Computed values

Task: estimate the PBEsol result for Sc2InGa3N6 in Pm.
Answer: formation energy -0.68 eV/atom

Task: estimate the LDA result for ordered Sc₀.₅Al₀.₅N in C2/m (remark: doubtful: it includes the strain energy of another functional's geometry).
Answer: formation energy -1.85 eV/atom

Q: What does HSE06 give for Ba₂RuTlO₆ in Fm-3m (remark: not the ground state)?
A: The formation energy is -1.71 eV/atom.

Task: estimate the r2SCAN+D3(BJ) result for Sn₂TiSe₆ in C2/m.
Answer: formation energy -0.67 eV/atom

Q: What does TM give for InAuCu₂Sn₈ in I4/mmm (remark: doubtful: it includes the strain energy of another functional's geometry)?
A: The formation energy is -0.01 eV/atom.

Q: What does HSE06+D3(BJ) give for GaAlTe3 in Cmc21?
A: The formation energy is -0.43 eV/atom.

Q: What does SG4 give for Pt₅Au in P4/mmm?
A: The formation energy is 0.03 eV/atom.

Q: What does r2SCAN+D3(BJ) give for Na₂TeO₃ in P321?
A: The formation energy is -1.60 eV/atom.
In the lab, Na2TeO3 (P21/c) shows a formation enthalpy of -1003 kJ/mol.

Task: estimate the PET-OMat-S (machine-learned potential) result for EuMn2As2 in P-3m1 (remark: not the ground state).
Answer: formation energy -0.52 eV/atom

Task: estimate the MACE-MPA-0 (machine-learned potential) result for Ca₃Al₂Te₆ in R3.
Answer: formation energy -0.95 eV/atom

Task: estimate the r2SCAN+SOC result for RhTeS2 in C2/m.
Answer: formation energy -0.36 eV/atom

Task: estimate the r²SCAN result for Sc₃Ir₃Co₃AlIn₂ in Imm2.
Answer: formation energy -0.57 eV/atom

Task: estimate the LDA result for Rb₂TeBr₃Cl₃ in Cm.
Answer: formation energy -1.43 eV/atom

Task: estimate the r²SCAN result for Cu2InMnSe4 in I-42m.
Answer: formation energy -0.56 eV/atom

Task: estimate the PBEsol result for CrIn₄ in Im-3m.
Answer: formation energy 0.10 eV/atom

Task: estimate the PBEsol result for Hf4Ni4AlGaSb2 in I-4.
Answer: formation energy -0.68 eV/atom